Calculated properties

Compound	Case	Theory	Remark	Decadic logarithm of the reactive sticking coefficient at 300 °C in the absence of blocking by the layer
reaction AlH3(N(CH3)3)* → AlH3* + N(CH3)3* on Ru(0001) precovered with 1.3 hfac per nm²	1.59 nm² cell, hfac: hexafluoroacetylacetonate	harmonic transition-state theory on r2SCAN+rVV10//rev-vdW-DF2	the same calculation in rev-vdW-DF2 missed its lab check on clean surfaces' barriers; may be too fast, as any rise to the separated fragments isn't counted	0.0
the reaction CH3CH2I* → C2H5* + I* on Ir(111) precovered with 7.8 Cl per nm²	1.03 nm² cell	harmonic transition-state theory on RPBE//rev-vdW-DF2	the barrier may be too high, as the path starts above the reactants' lowest state; the layer rearranges into a higher form than its reference, and a lower one may exist; the search may have missed a lower arrangement of the layer; a lower path, on which other bonds change too, may exist	-29.5
reaction Rh(C2H4)2(acac)* → Rh(CH3C(O)CHC(CH2)O)(C2H4)2* + H* on Rh(111) precovered with 10.2 O per nm²	1.57 nm² cell, acac: acetylacetonate	harmonic transition-state theory on RPBE//rev-vdW-DF2	any barrier to entering the layer is left out; may be too fast, as any rise to the separated fragments isn't counted	-23.7